Computed values

## ZrMnAl (space group No. 74)
r²SCAN results
ΔEf: -0.4 eV/atom

## AsF5 (space group No. 87)
r2SCAN+rVV10 results
ΔEf: -2.2 eV/atom